Computed values

Compound	Space group	Theory	Magnetic moment [μ_B/atom]
V6CrCo	Cmmm	r2SCAN meta-GGA	0.00
CdF9Ni2Rb3	P-3m1, No. 164	r2SCAN+U	0.00
EuN4Ta2	Cmcm, No. 63	r2SCAN meta-GGA	0.00
GaNiRh6	C2/m, No. 12	r2SCAN meta-GGA	0.21
Ac3Al2O9Ti	C2/m, No. 12	r2SCAN+U	0.00
Co3YZr2	P4/mmm, No. 123	r2SCAN meta-GGA	0.39
NSn2Y4	I4/mmm, No. 139	r2SCAN meta-GGA	0.08
B12H12Np	P1, No. 1	r2SCAN meta-GGA	0.20
Tl3NpI8	C222	r2SCAN+U	0.25
SbTiZr	P4/nmm, No. 129	r2SCAN meta-GGA	0.00
LaSiY	I4/mmm, No. 139	r2SCAN meta-GGA	0.31
Na3MoBr7	Cm	r2SCAN+U+rVV10	0.00
Li6CoBr8	Fm-3m	r2SCAN+U	0.00
Ga2OSc6	Fm-3m, No. 225	r2SCAN meta-GGA	0.41
GeLaZr	P4/nmm, No. 129	r2SCAN meta-GGA	0.00
Cr2F8Mo	C2/m, No. 12	r2SCAN+U	0.36